DFT (LDA) gives a neutral Al vacancy in SrAl2As2 (space group P63/mmc) (40-atom cell) (remark: doubtful) a net magnetic moment of the simulation cell (spin only) of 0.004 μB and a largest single-site spin moment (m<sub>max</sub>) of 0.000 μB.
PBEsol+D3(BJ) predicts that the point defect Sb<sub>Ge</sub> (4-fold site) in MgGe<sub>2</sub>O<sub>5</sub> (space group C2/c) (1 out of 8) has a net magnetic moment of the simulation cell (spin only) of 0.926 μB and a largest single-site spin moment (m<sub>max</sub>) of 0.260 μB.
DFT (r2SCAN) gives the neutral point defect V<sub>Al</sub> in ZnAl<sub>2</sub>Se<sub>4</sub> (space group P-42m) (56-site supercell) a net magnetic moment of the simulation cell (spin only) of 1 μB and a largest single-site spin moment (m<sub>max</sub>) of 0.288 μB.
optPBE-vdW predicts that the point defect N<sub>O</sub> in Cs<sub>4</sub>RhO<sub>4</sub> (space group I4/m) (1 out of 16) (remark: not the ground state) has a net magnetic moment of the simulation cell (spin only) of 9 μB and a largest single-site spin moment (m<sub>max</sub>) of 1.556 μB.
DFT-PBEsol predicts that Ni<sub>2</sub>B<sub>2</sub>ClF<sub>9</sub> (space group P1) (middle impurity pair) (remark: not the ground state) has a net magnetic moment of the simulation cell (spin only) of 8 μB, a largest single-site spin moment (m<sub>max</sub>) of 1.698 μB and a pair interaction energy (negative = attractive) of -0.242 eV.
rVV10 predicts that the point defect Fe<sub>Ge</sub> in GeAs<sub>2</sub>Te<sub>4</sub> (space group R-3m) (1 out of 4) has a net magnetic moment of the simulation cell (spin only) of 4 μB and a largest single-site spin moment (m<sub>max</sub>) of 3.077 μB.
DFT-PBEsol gives the point defect Ge<sub>In</sub> in Mg<sub>2</sub>InPN<sub>4</sub> (space group Pmn2<sub>1</sub>) (1 out of 8) a net magnetic moment of the simulation cell (spin only) of 0.926 μB and a largest single-site spin moment (m<sub>max</sub>) of 0.099 μB.
DFT (r2SCAN) predicts that the point defect P<sub>O</sub> (site 2 of 2) in NaZnSO<sub>4</sub>F (space group C2/c) (1 out of 16) has a net magnetic moment of the simulation cell (spin only) of 1 μB and a largest single-site spin moment (m<sub>max</sub>) of 0.399 μB.